Q: What does G0W0@r2SCAN give for tetragonal Ga5 Lu1 Nd2 O12 (space group I4122) (remark: 4f levels left out)?
A: The min. E_g^dir (G0W0, r2SCAN start) is 5.69 eV and the minimum direct gap minus fundamental gap from G0W0 on top of r2SCAN is 0.00 eV.

Q: What does r2SCAN+rVV10 give for Cs8AuTl6In5 (space group R-3c)?
A: The E_f is -0.23 eV atom⁻¹.

Task: estimate the r2SCAN result for the (001) surface of Ti2SnO5 (space group Cmcm).
Answer: surface energy σ 0.22 J m⁻²

Task: estimate the r2SCAN+rVV10 result for triclinic Ca3 Co1 Hf6 O28 Ti5 Y1 (space group P1).
Answer: E_f -3.52 eV atom⁻¹